r2SCAN on PBEsol geometries predicts that randomly placed P atoms on Ru sites in Ru (space group P63/mmc) (3.1 per 100 lattice sites) has a Fermi-level DOS per atom of 0.76 states/(eV atom).

r2SCAN on PBEsol geometries predicts that structurally amorphous NiSi (quenched from the melt) (remark: a learned potential made the glass) has a DOS(EF) of 0.32 states/(eV atom) and an energy above the Pnma crystal of 0.177 eV/atom.

r2SCAN on PBEsol geometries gives vacancies created by randomly removing Pd atoms in Pd2Si (space group P-62m) (12.2 defects per 100 lattice sites, i.e. 18% of the Pd sublattice) (remark: a cell changed shape, which a film might not allow) a Fermi-level DOS per atom of 0.22 states/(eV atom).

r²SCAN gives an isolated [111] nanowire with a diameter of 1.09 nm, made of PtAl (space group P213) (54 atoms per unit cell, composition Al27Pt27) (remark: partly reconstructed from the ideal cut) a Fermi-level DOS per atom of 0.460 states/(eV atom).

r2SCAN on PBEsol geometries predicts that anti-site disordering in CuAl2 (space group I4/mcm) (degree of long-range order η = -0.01, 1 for perfect order, 0 for a random alloy) (remark: the lattice partly rebuilt itself on relaxing; a cell changed shape, which a film might not allow) has a Fermi-level DOS per atom of 0.31 states/(eV atom) and a total energy per atom referenced to the perfect lattice of 0.125 eV per atom.

RPBE on rescaled r2SCAN geometries gives an isolated [111] nanowire with a diameter of 1.49 nm, made of NiAl (space group Pm-3m) (74 atoms per unit cell, composition Al37Ni37) a Fermi-level DOS per atom of 0.556 states/(eV atom).

r²SCAN predicts that an isolated [001] nanowire with a diameter of 0.48 nm, made of Ni2Si (space group Pnma) (12 atoms per unit cell, composition Ni8Si4) (remark: magnetic here, unlike the bulk, perhaps spuriously; functionals differ widely on its moments; its moments gain little, and may vanish with more k-points) has a Fermi-level DOS per atom of 0.632 states/(eV atom).

PBEsol on rescaled r2SCAN geometries gives an isolated [100] nanowire with a diameter of 1.64 nm, made of TaAs (space group I41md) (42 atoms per unit cell, composition Ta21As21) (remark: partly reconstructed from the ideal cut; functionals differ widely on its moments; its moments gain little, and may vanish with more k-points) a Fermi-level DOS per atom of 0.546 states/(eV atom).

PBEsol gives hydrogen atoms randomly occupying nitrogen lattice sites in TaN (space group Fm-3m) (2.9 defects per 100 lattice sites, i.e. 6% of the N sublattice) (remark: the perfect host distorts too) a Fermi-level DOS per atom of 0.31 states/(eV atom).

r2SCAN on PBEsol geometries predicts that structurally amorphous VSi2 (quenched from the melt) (remark: not fully relaxed; a learned potential made the glass) has a DOS(EF) of 0.54 states/(eV atom) and an energy above the P6222 crystal of 0.380 eV/atom.

PBEsol gives an isolated [111] nanowire with a diameter of 0.42 nm, made of CoAl (space group Pm-3m) (6 atoms per unit cell, composition Al3Co3) a Fermi-level DOS per atom of 0.994 states/(eV atom).

LDA on PBEsol geometries predicts that structurally amorphous Ru60W15N25 (quenched from the melt) (remark: a learned potential made the glass) has a DOS(EF) of 0.72 states/(eV atom).

RPBE on rescaled r2SCAN geometries gives an unsupported 2.95-nm-thick nanosheet with (110) faces, made of RhAl (space group Pm-3m) (14 monolayers) a Fermi-level DOS per atom of 0.284 states/(eV atom).

PBEsol predicts that aluminum atoms randomly occupying copper lattice sites in Cu3Al (space group Pmmn) (6.2 defects per 100 lattice sites, i.e. 8% of the Cu sublattice) has a Fermi-level DOS per atom of 0.26 states/(eV atom).

PBEsol gives N atoms dispersed at random in the lattice interstices of Cu (space group Fm-3m) (concentration of 12.0 per 100 host sites) a Fermi-level DOS per atom of 0.33 states/(eV atom).

r²SCAN predicts that an unsupported 1.23-nm-thick nanosheet with (111) faces, made of CoSi2 (space group Fm-3m) (12-atomic-layer slab, Si-terminated on both sides, unrelaxed spacing of 0.77 Å to the subsurface Co layer, ordered F adlayer of 8.2 atoms/nm² on the top surface) has a N(EF) per atom of the conductor of 0.372 states/(eV atom).

r²SCAN predicts that a free-standing 0.44 nm thick (111) film of Rh (space group Fm-3m) (2 atomic layers) (remark: the relaxation wasn't fully converged; magnetic here, unlike the bulk, perhaps spuriously; its moments are unsure; another spin state competes) has a Fermi-level DOS per atom of 1.66 states/(eV atom).

RPBE on rescaled r2SCAN geometries gives an isolated [001] nanowire with a diameter of 0.62 nm, made of PtSi (space group Pnma) (12 atoms per unit cell, composition Pt6Si6) (remark: partly reconstructed from the ideal cut) a broadened density of states at the Fermi level (EF in the band gap) of 0.146 states/(eV atom).

LDA on PBEsol geometries gives structurally amorphous W80P20 (quenched from the melt) (remark: a learned potential made the glass) a DOS(EF) of 0.65 states/(eV atom).

LDA on PBEsol geometries predicts that randomly placed Si atoms on Hf sites in HfN (space group Fm-3m) (5.8 per 100 lattice sites, or 12% of the Hf sites) has a Fermi-level DOS per atom of 0.30 states/(eV atom).

r2SCAN on PBEsol geometries gives randomly placed Si atoms on Rh sites in RhSi (space group Pnma) (12.0 per 100 lattice sites, or 24% of the Rh sites) (remark: a cell changed shape, which a film might not allow) a Fermi-level DOS per atom of 0.25 states/(eV atom).

PBEsol predicts that C atoms dispersed at random in the lattice interstices of W (space group Im-3m) (concentration of 3.0 per 100 host sites) has a Fermi-level DOS per atom of 0.50 states/(eV atom).

PBEsol + non-self-consistent spin-orbit coupling on rescaled r2SCAN geometries gives an unsupported 0.24-nm-thick nanosheet with (111) faces, made of Ag (space group Fm-3m) (1 ML thick) a Fermi-level DOS per atom of 0.252 states/(eV atom).

PBEsol on rescaled r2SCAN geometries predicts that an unsupported 0.7-nm-thick nanosheet with (110) faces, made of Ta (space group Im-3m) (3 layers of atoms, upper face decorated with ordered chlorine adatoms at an areal density of 6.5 nm⁻²) has a N(EF) per atom of the conductor of 1.12 states/(eV atom).